First-principles data

We ran r²SCAN+rVV10 on an isolated Ti atom adsorbed at the B-type ledge of Mg(0001) (triangular microfacet geometry) (remark: the adatom is metastable, as it's lower once it enters or rearranges the surface) and found that its closest Mg contact distance at the base of the step is 2.88 angstrom and its magnitude of the Hirshfeld spin moment at the step's foot is 2.33 μ_B.